CeNi2Sn2 (space group P4/nmm) | r²SCAN | volumetric mass density: 8.27 g/cc | energy above the convex hull of competing phases: -21 meV atom⁻¹ | cohesive energy per atom: 4.50 eV atom⁻¹ | density of states at the Fermi level: 0.65 per eV per atom
Cs2CdI4 (cesium tetraiodocadmate) (space group Cmc21) | r2SCAN+rVV10 | volumetric mass density: 4.02 g/cc | cohesive energy per atom: 2.53 eV atom⁻¹
SrOs2B2 (space group I4/mmm) | r²SCAN | volumetric mass density: 9.52 g/cc | cohesive energy per atom: 6.39 eV atom⁻¹ | density of states at the Fermi level: 0.638 per eV per atom
LiAg3TiTe4 (space group P-43m) | r2SCAN+rVV10 | volumetric mass density: 5.65 g/cc | energy above the convex hull of competing phases: 36 meV atom⁻¹ | cohesive energy per atom: 3.37 eV atom⁻¹
Hf4SnB2Te (space group P-6m2) | r²SCAN | volumetric mass density: 10.91 g/cc | cohesive energy per atom: 6.15 eV atom⁻¹ | density of states at the Fermi level: 0.36 per eV per atom
Rb8LaFe (space group P-3m1) | r²SCAN | volumetric mass density: 2.00 g/cc | energy above the convex hull of competing phases: 101 meV atom⁻¹ | cohesive energy per atom: 1.36 eV atom⁻¹ | density of states at the Fermi level: 0.72 per eV per atom
Hf2Ta4B13 (space group Cmmm), no spin | r²SCAN | volumetric mass density: 11.44 g/cc | cohesive energy per atom: 7.30 eV atom⁻¹ | density of states at the Fermi level: 0.21 per eV per atom
α-Ca2SiO3(OH)2 | r²SCAN | volumetric mass density: 2.74 g/cc | energy above the convex hull of competing phases: -4 meV atom⁻¹ | cohesive energy per atom: 5.42 eV atom⁻¹ [lab value: density 2.8 g/cm³ (α-dicalcium silicate hydrate, orthorhombic)]
TmIrH2 (space group P4/mmm) | r²SCAN | volumetric mass density: 13.82 g/cc | density of states at the Fermi level: 0.248 per eV per atom
K2CuRhBr6 (space group Fm-3m) | r2SCAN+rVV10 | volumetric mass density: 4.55 g/cc | energy above the convex hull of competing phases: 47 meV atom⁻¹ | cohesive energy per atom: 3.11 eV atom⁻¹
LaI2 (lanthanum diiodide) (space group P63/mmc) | r2SCAN+rVV10 | volumetric mass density: 5.37 g/cc | energy above the convex hull of competing phases: -22 meV atom⁻¹ | cohesive energy per atom: 4.03 eV atom⁻¹
La3TaSb2As3 (space group P63/mcm) | r²SCAN | volumetric mass density: 7.56 g/cc | energy above the convex hull of competing phases: 49 meV atom⁻¹ | cohesive energy per atom: 4.97 eV atom⁻¹ | density of states at the Fermi level: 0.16 per eV per atom
Ba2CeReO6 (space group C2/m) | r2SCAN+U | volumetric mass density: 7.56 g/cc | energy above the convex hull of competing phases: 2 meV atom⁻¹
Ni(CN)Cl (space group Immm) | r²SCAN | volumetric mass density: 2.83 g/cc | energy above the convex hull of competing phases: 300 meV atom⁻¹ | cohesive energy per atom: 4.70 eV atom⁻¹
YZr2CuGa2 (space group Cmcm), non-spin-polarized | r²SCAN | volumetric mass density: 6.52 g/cc | cohesive energy per atom: 4.69 eV atom⁻¹ | density of states at the Fermi level: 0.907 per eV per atom
Li2Ti3O6 (space group Cmc21) | r2SCAN+U | volumetric mass density: 3.68 g/cc | energy above the convex hull of competing phases: 79 meV atom⁻¹
FeGeSb2 (space group I-42d) | r²SCAN | volumetric mass density: 5.50 g/cc | cohesive energy per atom: 3.15 eV atom⁻¹ | density of states at the Fermi level: 0.068 per eV per atom
NaBeAs (space group P63/mmc) | r2SCAN+rVV10 | volumetric mass density: 3.21 g/cc | energy above the convex hull of competing phases: -115 meV atom⁻¹ | cohesive energy per atom: 3.22 eV atom⁻¹ [lab value: density 3.16 g/cm³ (Ni2In type, directly measured density)]
ZnSnF6 (zinc hexafluorostannate) (space group R-3) | r²SCAN | volumetric mass density: 4.66 g/cc | energy above the convex hull of competing phases: -78 meV atom⁻¹ | cohesive energy per atom: 3.94 eV atom⁻¹
Pd3AuCd4 (space group P4/mmm) | r²SCAN | volumetric mass density: 11.52 g/cc | energy above the convex hull of competing phases: 3 meV atom⁻¹ | cohesive energy per atom: 2.90 eV atom⁻¹ | density of states at the Fermi level: 0.32 per eV per atom
Mn2CuAu3Al2 (space group Pn-3m) | GGA-PBE | volumetric mass density: 10.86 g/cc | energy above the convex hull of competing phases: 52 meV atom⁻¹ | cohesive energy per atom: 3.60 eV atom⁻¹ | density of states at the Fermi level: 0.39 per eV per atom
SiHF3 (space group Cmc21) | r2SCAN+D4 | volumetric mass density: 2.09 g/cc | energy above the convex hull of competing phases: -5 meV atom⁻¹
CuPaN2 (space group R-3m) | r2SCAN+rVV10 | volumetric mass density: 8.48 g/cc | energy above the convex hull of competing phases: 110 meV atom⁻¹ | cohesive energy per atom: 6.36 eV atom⁻¹
LiScSi (space group P-62m) | r²SCAN | volumetric mass density: 2.59 g/cc | energy above the convex hull of competing phases: -17 meV atom⁻¹ | cohesive energy per atom: 4.03 eV atom⁻¹ | density of states at the Fermi level: 0.10 per eV per atom